Formula & Space group & Case & Method & Remark & Result \\
\hline
A-lanthanum oxide & - & silicon dopant on a lanthanum site (Si_La) & HSE & shallow levels aren't counted & highest stable charge state q_max 1 e; lower limit of the stable charge-state range -1 e \\
diamond-cubic Ge & Fd-3m & Ga on Ge's site next to a vacancy of Ge & HSE & shallow levels aren't counted & highest stable charge state q_max 0 e; lower limit of the stable charge-state range -3 e \\
zircon (ZrSiO4) & - & yttrium dopant on a zirconium site (Y_Zr) & HSE & shallow levels aren't counted & highest stable charge state q_max 1 e; lower limit of the stable charge-state range -1 e \\
monoclinic HfO2 & P21/c & La on Hf's site next to interstitial Cu & HSE & shallow levels aren't counted & highest stable charge state q_max 2 e; lower limit of the stable charge-state range -2 e \\
tungstenite (tungsten disulfide) & P63/mmc, no. 194 & hydrogen-oxygen pair (H_i–O_S) & HSE & shallow levels aren't counted & highest stable charge state q_max 1 e; lower limit of the stable charge-state range 0 e \\
magnesium oxide & Fm-3m, no. 225 & boron dopant on a magnesium site (B_Mg) & HSE & shallow levels aren't counted & highest stable charge state q_max 1 e \\
monoclinic ZrO2 & P21/c & Al on Zr's site next to F on O's site & HSE & shallow levels aren't counted & highest stable charge state q_max 1 e; lower limit of the stable charge-state range 0 e \\
HfSiO4 & I41/amd & vacancy of Si next to interstitial H & HSE & the host may rearrange around v_Si–H_i(+1); shallow levels aren't counted & highest stable charge state q_max 1 e \\
h-BN & P63/mmc & N on B's site next to a vacancy of B & HSE & N_B–v_B(+3) can rearrange into a lower defect; a lower state of N_B–v_B(+3) may be missing; N_B–v_B(+3) may not be converged; shallow levels aren't counted & highest stable charge state q_max 3 e \\
cubic scandium oxide & - & hydrogen-magnesium pair (H_i–Mg_Sc) & HSE & shallow levels aren't counted & highest stable charge state q_max 1 e; lower limit of the stable charge-state range -2 e \\
calcium fluoride & Fm-3m, no. 225 & yttrium-sodium pair (Y_Ca–Na_Ca) & HSE & shallow levels aren't counted & highest stable charge state q_max 1 e \\
beta-gallium oxide & C2/m, no. 12 & hydrogen-vacancy pair (H_i–Va_Ga) & HSE & v_Ga–H_i(+2) can rearrange into a lower defect; the host may rearrange around v_Ga–H_i(+2); v_Ga–H_i can rearrange into a lower defect; shallow levels aren't counted & highest stable charge state q_max 2 e \\
wurtzite GaN & P63mc & Ca on Ga's site next to Ca on Ga's site & HSE & the host may rearrange around Ca_Ga–Ca_Ga(+1); shallow levels aren't counted & highest stable charge state q_max 1 e \\
cubic boron arsenide & - & carbon-carbon pair (C_As–C_As) & HSE & shallow levels aren't counted & highest stable charge state q_max 0 e; lower limit of the stable charge-state range -2 e \\
β-silicon carbide & - & oxygen-nitrogen pair (O_C–N_C) & HSE & shallow levels aren't counted & highest stable charge state q_max 3 e; lower limit of the stable charge-state range 1 e \\
alpha-alumina & R-3c, no. 167 & gallium-calcium pair (Ga_Al–Ca_Al) & HSE & shallow levels aren't counted & highest stable charge state q_max 2 e \\